tetragonal Ag₄ZrSe₄ (space group I4̄2m), holes in the valence band | HSE06 + SOC | thermopower S with 1e+18 carriers/cm³ at 600 K 692 μV K⁻¹ | thermopower S with 1e+19 carriers/cm³ at 600 K 494 μV K⁻¹ | thermopower S with 1e+20 carriers/cm³ at 600 K 300 μV K⁻¹ | thermopower S with 1e+21 carriers/cm³ at 600 K 131 μV K⁻¹